Calculated properties

According to HSE06 with spin–orbit coupling, conduction electrons in Mg$_{2}$InTaO$_{6}$ (magnesium indium tantalum oxide) (space group R3) has a S at carrier concentration 1e+18 cm⁻³ and T = 600 K of -697 μV K⁻¹, a S at carrier concentration 1e+19 cm⁻³ and T = 600 K of -499 μV K⁻¹, a S at carrier concentration 1e+20 cm⁻³ and T = 600 K of -303 μV K⁻¹ and a S at carrier concentration 1e+21 cm⁻³ and T = 600 K of -129 μV K⁻¹.

According to r2SCAN with spin–orbit coupling, conduction electrons in Ag$_{2}$MgGeSe$_{4}$ (space group I$\bar{4}$) has a S at carrier concentration 1e+18 cm⁻³ and T = 600 K of -340 μV K⁻¹, a S at carrier concentration 1e+19 cm⁻³ and T = 600 K of -162 μV K⁻¹ and a S at carrier concentration 1e+20 cm⁻³ and T = 600 K of -69 μV K⁻¹.